Computed values

Hf3SSeTe4 (P3m1), neutral Te vacancy (site 3 of 4), 36-atom cell by rVV10 => near-Fermi-level density of states (DOS, window half-width ≈ 0.4 eV) 0.350 states/eV per atom